VAu3 (Pm-3m, no. 221) by r2SCAN => computed E_g 0.00 eV
FePd10Al (P3m1, no. 156) by r2SCAN => computed E_g 0.00 eV
LiAlVO3 (C2/m, no. 12) by r2SCAN => computed E_g 3.01 eV
Na2S (P6_3/mmc, no. 194) by r2SCAN => computed E_g 2.48 eV